Formula; Symmetry; Method; B0 [GPa]
Ba3Al12S20; No. 6; DFT (r2SCAN); 36
CaRuSi; No. 129; DFT (r2SCAN); 73
Nb2GaGe2Si; Pmma; DFT (r2SCAN); 147
Ti19Ge2S36; No. 164; DFT (r2SCAN); 39
Sc6RuSb2; No. 189; DFT (r2SCAN); 81
CdP2; Pna21; r2SCAN+rVV10; 65
CrNb14O15; No. 47; DFT (r2SCAN); 254
Al16AsP15; No. 10; DFT (r2SCAN); 88